Calculated properties

When an O atom (bonded to 1 Ga and 2 Zn; 2.56 Å from the defect) at an O vacancy (charge +2; the missing O was bonded to 1 Ga and 2 Zn; nearest metals Zn at 2.2 Å, Ga at 2.3 Å, Zn at 2.5 Å, Zn at 3.1 Å and Ga at 3.7 Å) in amorphous InGaZnO4 of low density (5.53 g/cm³) is calculated with HSE06 on r²SCAN geometries (remark: such values missed their lab check; a learned potential made the glass), the ¹⁷O quadrupole coupling constant (C_Q) is 4.73 MHz.